Simulation summary

Compound & Space group & System & Theory & Result \\
\hline
TlC$_4$O$_2$F$_2$ & P$\bar{1}$ & substitutional P on the O site (site 2 of 2), 12.5% P doping & SOGGA11-X & calculated occupied-unoccupied gap 2.522 eV; total spin magnetic moment of the cell 1 μB; largest atomic spin magnetic moment 0.334 μB \\
(101)-oriented MgZr$_4$Rh$_5$ surface & P4/mmm & film thickness 12.7 Å & DFT-r2SCAN & surface energy per unit area 2.12 J/m2 \\